DFT-r2SCAN predicts that tetragonal Hf<sub>2</sub>Pd<sub>9</sub>Hg (#123) has a magnetization M of 0.0 μB per atom.
r2SCAN+rVV10 gives tetragonal CuHg<sub>2</sub>BSe<sub>4</sub> (#82) a magnetization M of 0.0 μB per atom.
DFT-r2SCAN gives tetragonal LiHo<sub>4</sub>Al<sub>3</sub> (#139) (remark: 4f moments left out) a magnetization M of 0.0 μB per atom.
DFT-r2SCAN gives rhombohedral AuScSe<sub>2</sub> (#166) a magnetization M of 0.0 μB per atom.
DFT-r2SCAN predicts that LaIrGa6 (P4/mmm) has a magnetization M of 0.0 μB per atom.
DFT-r2SCAN predicts that CaNiRuB2 (I-4m2) has a magnetization M of 0.0 μB per atom.
r2SCANh gives kyawthuite (BiSbO4) (C2/c) a magnetization M of 0.0 μB per atom.
r2SCANh predicts that orthorhombic GaTa<sub>3</sub>O<sub>9</sub> (#26) has a magnetization M of 0.0 μB per atom.
DFT-r2SCAN predicts that hexagonal ScHf<sub>3</sub> (#194) has a magnetization M of 0.0 μB per atom.
DFT-r2SCAN predicts that orthorhombic Sr<sub>2</sub>Zn<sub>2</sub>Al (#71) has a magnetization M of 0.0 μB per atom.
DFT-r2SCAN predicts that cubic La<sub>3</sub>Sb<sub>5</sub>O<sub>12</sub> (#217) has a magnetization M of 0.0 μB per atom.
DFT-r2SCAN gives tetragonal KBiO<sub>3</sub> (#140) a magnetization M of 0.0 μB per atom.